Relaxed structures from a DFT study of interstitial He at the Si core of the basal 90° Shockley partial in SiC (P63mc)

They can include metastable forms and reference structures, such as a clean host or a free molecule. Learned potentials proposed many of the starting structures, and made any amorphous part.

The defect in the dipole's cell (C448HeSi448, charge -2), relaxed in r2SCAN:
897
Lattice="19.5527 -20.1928 -1.5565 17.7566 20.1928 1.5522 0 0 12.3107" pbc="T T T"
Si 8.974 -2.384 -0.186
C 8.89 -5.504 -0.063
C 17.581 -17.966 -0.014
Si 19.372 -17.341 -0.007
C 19.459 -15.448 -0.011
Si 15.945 -14.797 -0.01
Si 21.247 -14.826 -0.013
C 15.976 -12.905 -0.011
C 21.292 -12.92 -0.013
Si 14.212 -12.278 -0.011
Si 19.519 -12.289 -0.012
Si 24.858 -12.31 -0.02
C 14.207 -10.402 -0.012
C 19.523 -10.395 -0.012
C 24.867 -10.396 -0.015
Si 12.432 -9.792 -0.014
Si 17.745 -9.767 -0.011
Si 23.085 -9.755 -0.013
Si 28.433 -9.76 -0.017
C 12.412 -7.917 -0.019
C 17.72 -7.873 -0.011
C 23.076 -7.843 -0.011
C 28.443 -7.831 -0.012
Si 8.884 -7.353 -0.035
Si 14.172 -7.283 -0.012
Si 19.49 -7.241 -0.01
Si 24.858 -7.197 -0.011
Si 30.236 -7.206 -0.019
C 14.13 -5.406 -0.009
C 19.436 -5.35 -0.008
C 24.831 -5.284 -0.006
C 30.265 -5.292 -0.025
Si 10.645 -4.886 -0.019
Si 5.409 -4.81 -0.022
Si 15.875 -4.748 -0.007
Si 21.201 -4.705 -0.01
Si 32.089 -4.699 -0.015
Si 26.621 -4.617 0.027
C 10.653 -3.055 -0.009
C 5.49 -2.925 -0.019
C 15.774 -2.857 0.001
C 21.086 -2.81 -0.011
C 32.19 -2.797 -0.018
Si 13.989 -2.252 0.003
Si 3.789 -2.234 0.01
Si 19.265 -2.196 -0.005
Si 24.641 -2.111 0.011
Si 30.42 -2.132 -0.04
C 13.782 -0.365 0.027
C 19.05 -0.311 -0.002
C 36.014 -0.307 -0.006
C 26.566 -2.682 0.086
C 4.052 -0.345 0.07
Si 5.93 0.248 0.124
Si 11.987 0.231 0.071
Si 27.125 0.556 0.389
Si 9.401 0.208 1.201
C 8.072 -3.027 1.362
Si 25.055 0.541 1.41
C 8.963 2.097 1.413
C 20.233 -17.98 1.533
C 22.122 -15.465 1.529
C 16.809 -15.432 1.527
Si 18.588 -14.813 1.526
Si 23.923 -14.849 1.522
C 13.33 -12.883 1.529
C 18.631 -12.913 1.527
C 23.961 -12.936 1.521
Si 16.863 -12.284 1.527
Si 22.185 -12.295 1.525
C 11.551 -10.411 1.527
C 16.862 -10.398 1.527
C 22.193 -10.392 1.526
C 27.541 -10.407 1.521
Si 9.775 -9.808 1.524
Si 15.087 -9.778 1.527
Si 20.411 -9.761 1.527
Si 25.761 -9.753 1.524
C 9.765 -7.943 1.511
C 15.063 -7.894 1.525
C 20.391 -7.861 1.529
C 25.762 -7.83 1.527
Si 11.53 -7.325 1.525
Si 16.825 -7.257 1.528
Si 22.167 -7.225 1.528
Si 27.55 -7.186 1.532
C 6.257 -5.456 1.515
C 11.509 -5.464 1.529
C 16.772 -5.371 1.531
C 22.119 -5.329 1.53
C 27.558 -5.266 1.544
Si 8.03 -4.875 1.457
Si 13.243 -4.786 1.529
Si 18.527 -4.726 1.531
Si 23.894 -4.674 1.532
Si 29.386 -4.654 1.527
C 2.889 -2.872 1.541
C 13.168 -2.896 1.541
C 18.413 -2.833 1.534
C 23.776 -2.779 1.535
C 29.459 -2.754 1.524
Si 6.372 -2.355 1.526
Si 11.396 -2.309 1.526
Si 16.61 -2.216 1.541
Si 21.938 -2.173 1.533
Si 33.129 -2.174 1.529
C 21.685 -0.29 1.532
C 33.371 -0.285 1.505
Si 19.887 0.329 1.541
Si 35.166 0.337 1.524
Si 29.93 0.399 1.53
C 19.717 2.222 1.543
Si 5.177 2.798 1.541
Si 10.746 2.759 1.516
Si 16.147 2.822 1.546
Si 21.462 2.866 1.541
Si 31.86 2.892 1.542
C 5.25 4.7 1.536
C 10.687 4.662 1.53
C 16.065 4.713 1.543
C 21.393 4.752 1.546
C 31.924 4.779 1.544
Si 7.056 5.309 1.51
Si 12.466 5.316 1.538
Si 17.835 5.355 1.543
Si 28.427 5.455 1.549
C 7.084 7.232 1.526
C 12.446 7.227 1.54
C 17.798 7.251 1.543
C 23.118 7.285 1.548
C 28.428 7.322 1.544
Si 10.656 7.854 1.537
Si 16.013 7.869 1.543
Si 21.342 7.888 1.545
Si 26.653 7.914 1.549
C 10.658 9.773 1.54
C 16.007 9.764 1.543
C 21.329 9.766 1.542
C 26.645 9.776 1.539
Si 14.229 10.401 1.542
Si 19.558 10.396 1.543
Si 24.869 10.383 1.54
C 14.253 12.306 1.544
C 19.573 12.286 1.543
C 24.867 12.25 1.535
Si 16.041 12.929 1.545
Si 21.348 12.9 1.541
C 16.098 14.821 1.547
C 21.39 14.78 1.542
Si 17.893 15.449 1.548
Si 27.653 -2.089 1.623
C 11.152 -0.421 1.592
C 1.344 -0.317 1.55
C 16.388 -0.331 1.559
Si 3.15 0.307 1.569
Si 14.567 0.285 1.583
C 3.353 2.194 1.55
C 14.376 2.178 1.55
C 30.082 2.29 1.559
C 24.899 2.395 1.555
Si 26.656 2.996 1.609
C 26.662 4.851 1.577
Si 23.145 5.406 1.553
C 18.008 17.343 1.554
Si 16.26 17.995 1.551
C 6.744 -0.521 1.759
C 28.132 -0.22 1.76
C 8.276 -0.526 2.473
Si 8.808 -2.354 2.905
Si 8.884 -7.34 3.045
C 8.879 -5.48 3.02
Si 10.619 -4.83 3.049
Si 24.68 -2.117 3.045
C 24.399 -0.234 3.006
C 30.819 -0.249 3.018
Si 7.938 2.723 2.972
C 7.955 4.645 3.026
C 17.575 -17.966 3.065
Si 19.366 -17.343 3.066
C 19.456 -15.448 3.067
Si 15.954 -14.787 3.066
Si 21.245 -14.823 3.067
C 15.982 -12.899 3.068
C 21.29 -12.919 3.064
Si 14.214 -12.28 3.069
Si 19.518 -12.289 3.066
Si 24.859 -12.311 3.057
C 14.209 -10.405 3.067
C 19.523 -10.395 3.066
C 24.868 -10.397 3.063
Si 12.435 -9.797 3.065
Si 17.744 -9.768 3.066
Si 23.086 -9.756 3.065
Si 28.433 -9.759 3.062
C 12.418 -7.927 3.059
C 17.719 -7.874 3.067
C 23.076 -7.844 3.067
C 28.443 -7.831 3.071
Si 14.174 -7.284 3.063
Si 19.489 -7.242 3.067
Si 24.858 -7.198 3.067
Si 30.235 -7.205 3.071
C 14.133 -5.407 3.064
C 19.435 -5.352 3.07
C 24.831 -5.288 3.067
C 30.264 -5.29 3.079
Si 5.41 -4.817 3.064
Si 15.875 -4.746 3.07
Si 21.2 -4.707 3.069
Si 32.089 -4.698 3.071
Si 26.621 -4.622 3.074
C 5.496 -2.941 3.072
C 10.575 -2.937 3.056
C 15.771 -2.853 3.078
C 21.08 -2.815 3.07
C 32.185 -2.805 3.075
C 26.568 -2.69 3.082
Si 3.785 -2.245 3.08
Si 13.98 -2.247 3.085
Si 19.263 -2.198 3.074
Si 30.415 -2.111 3.066
C 3.972 -0.351 3.11
C 13.697 -0.366 3.14
C 19.04 -0.314 3.073
C 36.003 -0.304 3.076
Si 5.761 0.245 3.144
Si 0.505 0.325 3.095
Si 17.242 0.312 3.086
Si 22.546 0.361 3.053
Si 32.565 0.361 3.051
C 6.066 2.134 3.067
C 11.657 2.12 3.086
C 17.063 2.206 3.082
C 22.346 2.249 3.083
C 32.71 2.255 3.076
Si 2.484 2.829 3.091
Si 13.446 2.782 3.089
Si 18.819 2.844 3.08
Si 24.063 2.934 3.105
Si 34.49 2.871 3.077
Si 29.276 2.997 3.094
C 13.375 4.682 3.08
C 18.738 4.732 3.081
C 24.027 4.805 3.103
C 29.301 4.851 3.084
Si 9.757 5.278 3.064
Si 15.154 5.335 3.082
Si 20.498 5.374 3.084
Si 25.782 5.445 3.11
Si 31.075 5.434 3.083
C 9.762 7.209 3.074
C 15.123 7.239 3.082
C 20.463 7.263 3.083
C 25.77 7.312 3.093
Si 7.981 7.864 3.068
Si 13.333 7.86 3.081
Si 18.683 7.878 3.082
Si 23.995 7.904 3.087
Si 29.314 7.917 3.083
C 13.333 9.766 3.082
C 18.672 9.765 3.082
C 23.984 9.771 3.08
Si 11.553 10.419 3.08
Si 16.898 10.399 3.082
Si 22.212 10.391 3.081
C 11.57 12.341 3.082
C 16.92 12.296 3.083
C 22.218 12.27 3.08
Si 13.368 12.948 3.082
Si 18.7 12.918 3.083
Si 23.991 12.869 3.073
C 13.416 14.846 3.084
C 18.755 14.806 3.086
Si 20.539 15.429 3.084
Si 15.225 15.465 3.086
C 15.336 17.361 3.089
Si 18.912 17.982 3.094
Si 11.818 0.221 3.186
C 27.521 2.384 3.155
Si 27.873 0.572 3.457
Si 8.334 0.217 4.295
C 8.057 -3.006 4.495
Si 29.968 0.539 4.476
C 8.793 2.083 4.502
C 20.23 -17.977 4.606
Si 22.038 -17.356 4.611
C 22.122 -15.462 4.603
C 16.808 -15.436 4.606
Si 23.92 -14.852 4.596
Si 18.59 -14.811 4.607
C 13.327 -12.892 4.608
C 18.63 -12.912 4.606
C 23.961 -12.937 4.597
Si 16.863 -12.283 4.607
Si 22.185 -12.296 4.602
C 11.552 -10.412 4.604
C 16.862 -10.397 4.606
C 22.193 -10.393 4.604
C 27.54 -10.408 4.598
Si 9.776 -9.809 4.599
Si 15.087 -9.776 4.605
Si 20.411 -9.762 4.605
Si 25.761 -9.752 4.601
C 9.766 -7.945 4.584
C 15.062 -7.891 4.604
C 20.392 -7.859 4.606
C 25.761 -7.829 4.606
Si 11.53 -7.323 4.589
Si 16.824 -7.257 4.606
Si 22.17 -7.222 4.606
Si 27.545 -7.179 4.61
C 6.258 -5.462 4.597
C 11.508 -5.458 4.582
C 16.772 -5.371 4.609
C 22.124 -5.324 4.607
C 27.536 -5.246 4.622
Si 8.021 -4.866 4.556
Si 13.249 -4.798 4.603
Si 18.527 -4.726 4.609
Si 23.903 -4.668 4.605
Si 29.341 -4.606 4.605
C 2.892 -2.867 4.62
C 13.183 -2.918 4.613
C 18.411 -2.833 4.612
C 23.808 -2.765 4.598
C 29.339 -2.634 4.6
Si 11.416 -2.363 4.625
Si 6.375 -2.295 4.608
Si 16.611 -2.216 4.617
Si 21.948 -2.172 4.603
Si 33.129 -2.174 4.607
C 1.361 -0.318 4.641
C 16.401 -0.33 4.624
C 21.686 -0.292 4.582
C 33.361 -0.284 4.607
Si 14.591 0.288 4.64
Si 19.885 0.328 4.603
Si 35.161 0.339 4.618
Si 25.112 0.391 4.604
C 3.366 2.19 4.634
C 14.391 2.181 4.623
C 19.713 2.221 4.618
C 24.951 2.289 4.635
C 30.141 2.39 4.622
Si 10.676 2.686 4.597
Si 5.198 2.785 4.631
Si 16.154 2.825 4.621
Si 21.456 2.866 4.619
Si 31.894 2.935 4.619
C 10.654 4.621 4.61
C 5.258 4.69 4.615
C 16.07 4.715 4.62
C 21.39 4.753 4.623
C 31.942 4.808 4.62
Si 7.063 5.295 4.586
Si 12.449 5.296 4.617
Si 17.837 5.357 4.62
Si 23.138 5.417 4.63
Si 28.428 5.446 4.634
C 7.086 7.224 4.604
C 12.438 7.216 4.617
C 17.8 7.252 4.621
C 23.114 7.292 4.626
C 28.428 7.316 4.624
Si 10.654 7.854 4.614
Si 16.014 7.87 4.62
Si 21.339 7.891 4.623
Si 26.654 7.913 4.628
C 10.658 9.773 4.617
C 16.008 9.764 4.62
C 21.328 9.767 4.62
C 26.645 9.774 4.617
Si 14.229 10.403 4.62
Si 19.557 10.397 4.621
Si 24.87 10.385 4.618
C 14.253 12.309 4.621
C 19.572 12.286 4.621
C 24.868 12.255 4.612
Si 16.041 12.93 4.622
Si 21.347 12.899 4.619
C 16.098 14.822 4.624
C 21.389 14.778 4.621
Si 17.893 15.452 4.625
C 18.007 17.348 4.632
Si 16.257 17.996 4.629
Si 27.381 -2.062 4.673
C 6.59 -0.401 4.687
Si 3.177 0.302 4.665
Si 26.665 2.975 4.68
C 26.661 4.837 4.653
C 11.023 -0.534 4.835
C 26.887 -0.23 4.806
C 9.481 -0.553 5.512
Si 8.974 -2.384 5.97
C 17.579 -17.966 6.141
Si 19.371 -17.341 6.148
C 19.458 -15.448 6.144
Si 15.945 -14.798 6.145
Si 21.246 -14.826 6.143
C 15.976 -12.905 6.144
C 21.292 -12.92 6.142
Si 14.212 -12.278 6.145
Si 19.519 -12.29 6.143
Si 24.858 -12.31 6.135
C 14.207 -10.403 6.143
C 19.523 -10.395 6.144
C 24.867 -10.396 6.14
Si 12.432 -9.792 6.142
Si 17.745 -9.767 6.144
Si 23.085 -9.755 6.142
Si 28.433 -9.761 6.138
C 12.412 -7.917 6.136
C 17.72 -7.873 6.144
C 23.076 -7.843 6.144
C 28.442 -7.832 6.143
Si 8.884 -7.353 6.12
Si 14.172 -7.283 6.143
Si 19.489 -7.241 6.146
Si 24.857 -7.198 6.144
Si 30.235 -7.207 6.135
C 8.89 -5.504 6.092
C 14.13 -5.406 6.146
C 19.435 -5.351 6.147
C 24.829 -5.285 6.15
C 30.262 -5.292 6.129
Si 10.645 -4.886 6.136
Si 5.409 -4.81 6.133
Si 15.875 -4.748 6.149
Si 21.2 -4.706 6.145
Si 32.082 -4.691 6.14
C 10.653 -3.055 6.146
C 5.491 -2.925 6.136
C 21.083 -2.811 6.143
C 32.165 -2.786 6.136
Si 19.264 -2.197 6.149
Si 30.376 -2.108 6.122
C 24.227 -0.259 6.105
C 36.013 -0.307 6.149
C 30.641 -0.218 6.082
Si 22.483 0.352 6.13
Si 32.5 0.372 6.127
C 11.683 2.123 6.142
Si 7.946 2.722 6.09
C 7.958 4.646 6.125
Si 9.758 5.284 6.144
Si 7.981 7.863 6.146
Si 26.62 -4.618 6.182
C 15.774 -2.857 6.156
C 26.565 -2.686 6.242
Si 13.989 -2.252 6.158
Si 3.79 -2.234 6.165
Si 24.642 -2.113 6.166
C 13.781 -0.365 6.183
C 4.053 -0.345 6.226
C 19.049 -0.312 6.153
Si 11.987 0.231 6.226
Si 0.498 0.326 6.165
Si 17.236 0.311 6.166
C 6.098 2.142 6.183
C 17.061 2.204 6.163
C 22.339 2.248 6.153
C 32.698 2.254 6.156
C 27.512 2.354 6.231
Si 13.459 2.795 6.153
Si 18.818 2.841 6.16
Si 24.06 2.935 6.157
Si 29.27 2.946 6.178
Si 34.481 2.863 6.156
C 13.381 4.689 6.155
C 18.737 4.73 6.16
C 24.026 4.805 6.161
C 29.293 4.819 6.17
Si 15.157 5.338 6.157
Si 20.498 5.373 6.162
Si 25.783 5.443 6.184
Si 31.067 5.419 6.161
C 9.763 7.211 6.151
C 15.125 7.24 6.158
C 20.463 7.263 6.162
C 25.77 7.311 6.169
Si 13.334 7.859 6.155
Si 18.683 7.878 6.16
Si 23.995 7.904 6.164
Si 29.315 7.917 6.161
C 13.334 9.764 6.157
C 18.672 9.765 6.16
C 23.984 9.77 6.158
Si 11.555 10.414 6.156
Si 16.898 10.399 6.16
Si 22.212 10.391 6.159
C 11.575 12.331 6.159
C 16.92 12.296 6.161
C 22.218 12.27 6.157
Si 13.369 12.948 6.161
Si 18.7 12.919 6.16
Si 23.992 12.866 6.152
C 13.419 14.845 6.164
C 18.755 14.807 6.163
Si 20.54 15.431 6.162
Si 15.226 15.465 6.164
C 15.336 17.362 6.168
Si 18.915 17.982 6.174
Si 5.93 0.248 6.279
Si 27.165 0.536 6.534
Si 9.401 0.208 7.356
C 8.072 -3.027 7.518
Si 8.03 -4.875 7.612
Si 25.072 0.534 7.562
C 8.963 2.097 7.568
C 20.232 -17.98 7.687
C 22.122 -15.465 7.684
C 16.809 -15.433 7.682
Si 18.588 -14.813 7.682
Si 23.923 -14.849 7.677
C 13.329 -12.884 7.684
C 18.631 -12.913 7.682
C 23.961 -12.937 7.676
Si 16.863 -12.284 7.682
Si 22.185 -12.296 7.68
C 11.551 -10.411 7.682
C 16.862 -10.399 7.682
C 22.193 -10.392 7.681
C 27.541 -10.408 7.676
Si 9.775 -9.808 7.679
Si 15.087 -9.778 7.682
Si 20.411 -9.762 7.682
Si 25.761 -9.754 7.679
C 9.765 -7.943 7.666
C 15.063 -7.894 7.681
C 20.391 -7.861 7.684
C 25.761 -7.832 7.683
Si 11.53 -7.325 7.681
Si 16.825 -7.257 7.684
Si 22.167 -7.226 7.683
Si 27.549 -7.189 7.687
C 6.257 -5.456 7.67
C 11.509 -5.464 7.684
C 16.772 -5.371 7.687
C 22.118 -5.33 7.685
C 27.557 -5.271 7.697
Si 13.243 -4.786 7.685
Si 18.527 -4.726 7.686
Si 23.892 -4.675 7.686
Si 29.386 -4.66 7.683
C 2.889 -2.872 7.696
C 13.168 -2.896 7.697
C 18.412 -2.833 7.689
C 23.77 -2.781 7.686
C 29.455 -2.763 7.681
Si 6.372 -2.355 7.681
Si 11.396 -2.309 7.681
Si 16.61 -2.216 7.696
Si 21.935 -2.173 7.686
Si 33.122 -2.175 7.679
C 11.152 -0.421 7.747
C 1.344 -0.317 7.705
C 16.388 -0.331 7.714
C 21.683 -0.291 7.684
C 33.365 -0.286 7.655
Si 3.15 0.307 7.724
Si 14.566 0.285 7.739
Si 19.886 0.329 7.695
Si 35.163 0.337 7.677
Si 29.928 0.394 7.683
C 3.353 2.194 7.706
C 14.376 2.178 7.705
C 19.717 2.222 7.697
C 30.082 2.287 7.715
C 24.905 2.388 7.709
Si 5.177 2.797 7.696
Si 10.746 2.759 7.672
Si 16.147 2.822 7.701
Si 21.462 2.866 7.696
Si 31.859 2.89 7.698
C 5.25 4.7 7.691
C 10.687 4.662 7.685
C 16.065 4.713 7.698
C 21.393 4.752 7.701
C 26.664 4.845 7.732
C 31.924 4.778 7.7
Si 7.056 5.309 7.665
Si 12.466 5.316 7.694
Si 17.835 5.355 7.699
Si 23.145 5.405 7.707
Si 28.428 5.454 7.705
C 7.084 7.231 7.681
C 12.446 7.227 7.695
C 17.798 7.251 7.699
C 23.118 7.284 7.703
C 28.428 7.321 7.699
Si 10.656 7.854 7.692
Si 16.013 7.869 7.698
Si 21.342 7.888 7.7
Si 26.654 7.914 7.705
C 10.658 9.772 7.695
C 16.007 9.764 7.698
C 21.329 9.766 7.698
C 26.645 9.776 7.694
Si 14.229 10.401 7.697
Si 19.558 10.396 7.698
Si 24.869 10.383 7.696
C 14.253 12.306 7.699
C 19.573 12.286 7.699
C 24.867 12.25 7.69
Si 16.041 12.929 7.7
Si 21.348 12.9 7.697
C 16.098 14.821 7.702
C 21.39 14.78 7.697
Si 17.893 15.45 7.703
C 18.007 17.343 7.709
Si 16.259 17.995 7.706
Si 27.661 -2.093 7.756
Si 26.661 2.988 7.763
C 6.744 -0.521 7.915
C 28.155 -0.241 7.899
C 8.276 -0.526 8.628
Si 8.808 -2.354 9.061
Si 7.938 2.723 9.127
C 17.577 -17.966 9.221
Si 19.367 -17.343 9.221
C 19.456 -15.448 9.222
Si 15.954 -14.787 9.222
Si 21.245 -14.823 9.222
C 15.982 -12.899 9.223
C 21.29 -12.919 9.219
Si 14.214 -12.281 9.224
Si 19.518 -12.289 9.221
Si 24.859 -12.311 9.213
C 14.209 -10.406 9.222
C 19.523 -10.395 9.222
C 24.868 -10.397 9.218
Si 12.435 -9.797 9.22
Si 17.744 -9.768 9.222
Si 23.085 -9.756 9.22
Si 28.433 -9.76 9.217
C 12.418 -7.927 9.215
C 17.719 -7.874 9.223
C 23.075 -7.845 9.222
C 28.443 -7.833 9.226
Si 8.884 -7.34 9.201
Si 14.174 -7.284 9.218
Si 19.489 -7.242 9.223
Si 24.857 -7.2 9.222
Si 30.236 -7.21 9.224
C 8.879 -5.48 9.175
C 14.133 -5.407 9.219
C 19.434 -5.352 9.225
C 24.829 -5.291 9.222
C 30.268 -5.301 9.229
Si 5.409 -4.817 9.219
Si 10.619 -4.83 9.204
Si 15.875 -4.746 9.226
Si 21.199 -4.707 9.224
Si 32.091 -4.702 9.225
Si 26.619 -4.627 9.224
C 5.496 -2.941 9.227
C 10.575 -2.937 9.211
C 15.771 -2.853 9.233
C 21.079 -2.815 9.225
C 32.19 -2.808 9.228
C 26.555 -2.697 9.215
Si 3.785 -2.245 9.235
Si 13.98 -2.247 9.241
Si 19.263 -2.198 9.229
Si 24.671 -2.118 9.193
Si 30.418 -2.122 9.219
C 19.04 -0.314 9.228
C 30.823 -0.255 9.168
C 36.003 -0.304 9.228
C 24.39 -0.236 9.153
Si 0.505 0.325 9.248
Si 17.241 0.312 9.241
Si 22.543 0.361 9.203
Si 32.567 0.359 9.205
C 6.065 2.134 9.222
C 11.657 2.12 9.241
C 17.063 2.206 9.237
C 22.346 2.249 9.236
C 32.711 2.253 9.232
Si 2.484 2.829 9.246
Si 13.446 2.782 9.245
Si 18.818 2.844 9.234
Si 34.49 2.871 9.233
Si 29.277 2.993 9.249
C 7.955 4.644 9.181
C 13.375 4.682 9.236
C 18.738 4.732 9.237
C 29.301 4.848 9.24
Si 9.757 5.278 9.22
Si 15.154 5.335 9.238
Si 20.498 5.374 9.238
Si 31.075 5.433 9.238
C 9.762 7.209 9.23
C 15.123 7.238 9.237
C 20.463 7.263 9.239
C 25.77 7.311 9.247
Si 7.98 7.863 9.224
Si 13.334 7.859 9.236
Si 18.683 7.878 9.237
Si 23.995 7.904 9.242
Si 29.314 7.916 9.239
C 13.333 9.765 9.237
C 18.672 9.765 9.237
C 23.984 9.77 9.235
Si 11.553 10.417 9.234
Si 16.898 10.399 9.237
Si 22.212 10.391 9.236
C 11.571 12.338 9.235
C 16.92 12.296 9.238
C 22.218 12.27 9.235
Si 13.367 12.949 9.236
Si 18.7 12.918 9.238
Si 23.991 12.869 9.228
C 13.415 14.847 9.236
C 18.755 14.806 9.24
Si 20.539 15.429 9.239
Si 15.224 15.465 9.24
C 15.332 17.362 9.241
Si 18.912 17.982 9.248
C 3.972 -0.351 9.265
C 13.697 -0.366 9.295
Si 5.761 0.245 9.3
Si 11.818 0.221 9.342
C 27.525 2.372 9.309
Si 24.064 2.932 9.257
C 24.027 4.804 9.256
Si 25.782 5.443 9.264
Si 27.873 0.557 9.614
Si 8.334 0.217 10.451
Si 29.988 0.537 10.63
C 9.766 -7.946 10.739
Si 11.529 -7.323 10.745
C 11.508 -5.458 10.737
Si 8.021 -4.866 10.711
C 8.057 -3.006 10.651
C 29.359 -2.666 10.737
C 21.684 -0.292 10.735
Si 25.098 0.392 10.75
C 8.792 2.083 10.658
Si 7.063 5.295 10.742
C 20.23 -17.977 10.762
Si 22.038 -17.356 10.767
C 22.122 -15.462 10.758
C 16.809 -15.435 10.761
Si 23.92 -14.852 10.751
Si 18.59 -14.81 10.763
C 13.326 -12.892 10.763
C 18.63 -12.912 10.761
C 23.961 -12.937 10.752
Si 16.864 -12.283 10.762
Si 22.185 -12.296 10.757
C 11.552 -10.412 10.759
C 16.862 -10.397 10.761
C 22.193 -10.393 10.759
C 27.54 -10.408 10.753
Si 9.776 -9.809 10.754
Si 15.087 -9.776 10.76
Si 20.411 -9.762 10.76
Si 25.761 -9.752 10.757
C 15.062 -7.891 10.759
C 20.392 -7.859 10.761
C 25.761 -7.829 10.761
Si 16.824 -7.257 10.761
Si 22.17 -7.222 10.761
Si 27.545 -7.179 10.764
C 6.258 -5.462 10.752
C 16.772 -5.371 10.764
C 22.125 -5.324 10.763
C 27.537 -5.245 10.774
Si 13.249 -4.798 10.759
Si 18.527 -4.725 10.765
Si 23.903 -4.668 10.76
Si 29.349 -4.613 10.751
C 2.892 -2.867 10.776
C 13.183 -2.918 10.768
C 18.412 -2.833 10.768
C 23.808 -2.765 10.753
Si 11.416 -2.363 10.781
Si 6.375 -2.295 10.763
Si 16.612 -2.216 10.772
Si 21.948 -2.171 10.758
Si 33.139 -2.175 10.758
Si 27.349 -2.083 10.796
C 6.59 -0.401 10.843
C 1.36 -0.318 10.796
C 16.401 -0.33 10.779
C 33.367 -0.285 10.76
Si 3.176 0.302 10.82
Si 14.592 0.288 10.795
Si 19.885 0.328 10.758
Si 35.164 0.339 10.772
C 3.366 2.19 10.789
C 14.391 2.181 10.778
C 19.712 2.221 10.772
C 24.946 2.291 10.788
C 30.142 2.388 10.778
Si 10.676 2.686 10.752
Si 5.198 2.785 10.786
Si 16.155 2.825 10.777
Si 21.455 2.866 10.773
Si 31.896 2.934 10.776
Si 26.662 2.973 10.831
C 10.654 4.621 10.765
C 5.258 4.69 10.77
C 16.07 4.715 10.775
C 21.39 4.753 10.777
C 26.661 4.835 10.806
C 31.942 4.807 10.775
Si 12.449 5.296 10.772
Si 17.838 5.357 10.776
Si 23.138 5.417 10.783
Si 28.428 5.445 10.788
C 7.086 7.224 10.759
C 12.438 7.215 10.773
C 17.8 7.252 10.776
C 23.114 7.292 10.78
C 28.428 7.315 10.78
Si 10.654 7.854 10.769
Si 16.014 7.87 10.775
Si 21.339 7.891 10.778
Si 26.654 7.913 10.783
C 10.659 9.772 10.772
C 16.008 9.764 10.775
C 21.328 9.767 10.775
C 26.645 9.774 10.772
Si 14.23 10.403 10.774
Si 19.557 10.397 10.776
Si 24.87 10.385 10.773
C 14.253 12.309 10.775
C 19.572 12.286 10.776
C 24.868 12.255 10.767
Si 16.041 12.93 10.777
Si 21.347 12.899 10.775
C 16.098 14.822 10.778
C 21.389 14.778 10.776
Si 17.893 15.452 10.78
C 18.007 17.347 10.786
Si 16.257 17.996 10.782
C 26.854 -0.229 10.949
C 11.023 -0.534 10.991
C 9.481 -0.553 11.667
He 28.638 -0.999 12.106
C 30.681 -0.219 12.241
Si 7.946 2.722 12.246
C 24.219 -0.257 12.26
Si 0.499 0.326 12.321
Si 17.237 0.311 12.322
Si 22.478 0.352 12.285
Si 32.513 0.372 12.285
C 6.098 2.142 12.338
C 11.683 2.123 12.297
C 17.061 2.204 12.318
C 22.336 2.249 12.308
C 32.703 2.256 12.312
Si 13.459 2.796 12.309
Si 18.818 2.841 12.315
Si 24.057 2.937 12.311
Si 29.268 2.945 12.333
Si 34.484 2.865 12.312
C 7.958 4.646 12.281
C 13.381 4.689 12.311
C 18.738 4.73 12.315
C 24.025 4.806 12.316
C 29.292 4.819 12.325
Si 9.758 5.284 12.3
Si 15.157 5.338 12.312
Si 20.498 5.373 12.317
Si 25.782 5.443 12.338
Si 31.066 5.419 12.316
C 9.763 7.212 12.307
C 15.125 7.24 12.313
C 20.463 7.262 12.317
C 25.77 7.311 12.324
Si 7.981 7.863 12.301
Si 13.334 7.859 12.311
Si 18.683 7.878 12.316
Si 23.995 7.903 12.319
Si 29.315 7.917 12.316
C 13.334 9.764 12.312
C 18.672 9.765 12.315
C 23.984 9.77 12.313
Si 11.555 10.413 12.312
Si 16.898 10.399 12.315
Si 22.212 10.39 12.314
C 11.576 12.329 12.315
C 16.919 12.296 12.316
C 22.218 12.27 12.313
Si 13.37 12.945 12.316
Si 18.7 12.919 12.316
Si 23.992 12.866 12.308
C 13.422 14.842 12.318
C 18.755 14.807 12.318
Si 20.54 15.431 12.317
Si 15.228 15.464 12.318
C 15.342 17.36 12.321
Si 18.914 17.982 12.329
C 27.505 2.361 12.387
